Simulation summary

r²SCAN predicts that a neutral vacancy on the Ni sublattice (V_Ni) in hexagonal Co2PdNi (space group P-6m2, hexagonal) (36-atom cell, from the pure elements) has a formation energy of 1.7 eV.
PET-OMAD-S (machine-learned potential) predicts that a neutral vacancy on the Si sublattice (V_Si) (site 2 of 3) in orthorhombic SrLaSi3 (space group Cmcm, orthorhombic) (30-atom cell, from the pure elements) has a formation energy of 0.1 eV.
PET-OMAD-S (machine-learned potential) gives a neutral vacancy on the S sublattice (V_S) (next to 4 Pb and 2 Sn) in triclinic Pb3SnS4 (space group P-1, triclinic) (32-atom cell, from the pure elements) a formation energy of 2.0 eV.
HSE06 gives a neutral Al-on-Fe antisite in FeAl5 (space group I4/mcm) (24-atom cell, Al-rich) (remark: doubtful: it includes the strain energy of another functional's geometry) a formation energy of 0.4 eV.
LDA gives a neutral Ge-on-Si antisite (next to 2 Ge and 2 Si) in SnGeSi6 (space group Amm2) (64-atom cell, from the pure elements) (remark: doubtful: it includes the strain energy of another functional's geometry) a formation energy of -0.1 eV.
BEEF-vdW gives a neutral vacancy on the Sb sublattice (V_Sb) in tetragonal USbTe (space group P4/nmm, tetragonal) (24-atom cell, from the pure elements) a formation energy of 1.2 eV.
HSE06 gives a neutral vacancy on the Au sublattice (V_Au) (site 2 of 4) in triclinic Ca3Au8Si3 (space group P-1, triclinic) (28-atom cell, from the pure elements) (remark: doubtful: it includes the strain energy of another functional's geometry) a formation energy of 1.1 eV.
r2SCAN+SOC predicts that a neutral Ir antisite on the Ca site (Ir_Ca) (8-fold site) in tetragonal Ca2Ir2GaSi (space group P4mm, tetragonal) (24-atom cell, from the pure elements) has a formation energy of 2.8 eV.
LDA predicts that a neutral H interstitial in cubic BaF2 (space group Fm-3m) (24-atom cell, Ba-rich) has a formation energy of 2.0 eV.
MACE-MPA-0 (machine-learned potential) gives a neutral Al antisite on the Ga site (Al_Ga) (4-fold site) in tetragonal Ca2ZnGa3Al4 (space group P-4m2, tetragonal) (30-atom cell, from the pure elements) a formation energy of 0.2 eV.
r2SCAN+D3(BJ) predicts that a neutral Be self-interstitial (Be_i) in monoclinic BeZn6S4Te3 (space group Cm, monoclinic) (28-atom cell, from the pure elements) has a formation energy of 2.8 eV.
r²SCAN predicts that a neutral Zn antisite on the Ti site (Zn_Ti) (site 2 of 3) in tetragonal Ti5MoZn4 (space group P4/mmm, tetragonal) (40-atom cell, from the pure elements) has a formation energy of 0.5 eV.
r2SCAN+rVV10 gives a neutral Sb-on-Ti antisite (14-fold site) in Ti6CoSb2 (space group P-62m) (27-atom cell, from the pure elements) a formation energy of 0.7 eV.
r2SCAN+D3(BJ) gives a neutral In vacancy (site 1 of 2) in InGaN2 (space group Cc) (32-atom cell, from the pure elements) a formation energy of 6.2 eV.
r2SCAN+SOC predicts that a neutral vacancy on the Al sublattice (V_Al) (9-fold site) in tetragonal BaAuAl6 (space group P4/mmm, tetragonal) (32-atom cell, from the pure elements) has a formation energy of 1.6 eV.
r²SCAN gives a neutral vacancy on the Co sublattice (V_Co) (site 1 of 2) in tetragonal Sc4Co3Ga (space group P4/mmm, tetragonal) (32-atom cell, from the pure elements) (remark: doubtful) a formation energy of 1.4 eV.
r2SCAN+D3(BJ) predicts that a neutral In vacancy (site 1 of 2) in CdIn2S2Se2 (space group C2) (35-atom cell, from the pure elements) (remark: doubtful: it includes the strain energy of another functional's geometry) has a formation energy of 5.6 eV.
r²SCAN gives a neutral Ni-on-In antisite in Ni4AuIn (space group F-43m) (24-atom cell, from the pure elements) (remark: not the ground state; doubtful) a formation energy of 1.2 eV.
r²SCAN gives neutral interstitial C (C_i) in trigonal ScHf3Zn8 (space group P3m1, trigonal) (36-atom cell, from the pure elements) a formation energy of 0.9 eV.
SevenNet-l3i5 (machine-learned potential) predicts that a neutral Co antisite on the P site (Co_P) in hexagonal CoMoP2 (space group P6_3/mmc, hexagonal) (32-atom cell, from the pure elements) has a formation energy of 1.8 eV.
PBEsol predicts that a neutral Ag vacancy in Cs2AgF5 (space group P4/mmm) (32-atom cell, from the pure elements) (remark: doubtful: the cell isn't fully relaxed) has a formation energy of 4.4 eV.
r2SCAN+rVV10 predicts that a neutral Ga vacancy (site 5 of 8) in Ga8TeSe5S2 (space group P3m1) (48-atom cell, from the pure elements) (remark: doubtful: it includes the strain energy of another functional's geometry) has a formation energy of 2.5 eV.
SevenNet-0 (machine-learned potential) gives a neutral vacancy on the Al sublattice (V_Al) in tetragonal Y3Cu2Al (space group P4/mmm, tetragonal) (24-atom cell, from the pure elements) a formation energy of 1.4 eV.
PET-OMat-S (machine-learned potential) predicts that a neutral Se self-interstitial (Se_i) in monoclinic Hf3ZrSe6Te2 (space group P2/m, monoclinic) (24-atom cell, from the pure elements) (remark: doubtful: it includes the strain energy of another functional's geometry) has a formation energy of 1.7 eV.
PBEsol predicts that a neutral Mo antisite on the Ta site (Mo_Ta) in monoclinic TaNbMoP3 (space group Cm, monoclinic) (36-atom cell, from the pure elements) has a formation energy of 0.6 eV.
PBEsol gives a neutral vacancy on the Pt sublattice (V_Pt) in tetragonal YScRhPt (space group P4mm, tetragonal) (32-atom cell, from the pure elements) a formation energy of 2.1 eV.
HSE06 predicts that a neutral Au interstitial in NbAu2Ag (space group Cm) (36-atom cell, from the pure elements) (remark: doubtful: it includes the strain energy of another functional's geometry) has a formation energy of 3.7 eV.
PET-OMat-S+D3(BJ) (machine-learned potential) predicts that a neutral vacancy on the In sublattice (V_In) (site 1 of 2) in trigonal In2Ga6N7As (space group P3m1, trigonal) (48-atom cell, from the pure elements) has a formation energy of 5.3 eV.
HSE06 gives a neutral vacancy on the S sublattice (V_S) (site 2 of 4) in trigonal Nb6InS8 (space group P3, trigonal) (30-atom cell, from the pure elements) (remark: doubtful: it includes the strain energy of another functional's geometry) a formation energy of 3.5 eV.
rev-vdW-DF2 predicts that a neutral Ti antisite on the Sb site (Ti_Sb) in tetragonal Ti2TaSb (space group P4_2/mmc, tetragonal) (32-atom cell, from the pure elements) (remark: doubtful: it includes the strain energy of another functional's geometry) has a formation energy of 0.5 eV.
HSE06 gives a neutral Al vacancy in LaInAl (space group Pnma) (24-atom cell, from the pure elements) (remark: doubtful: it includes the strain energy of another functional's geometry) a formation energy of 1.4 eV.
PBEsol predicts that a neutral vacancy on the Br sublattice (V_Br) in hexagonal cesium nickel bromide (CsNiBr3) (space group P6_3/mmc, hexagonal) (30-atom cell, from the pure elements) has a formation energy of 1.7 eV.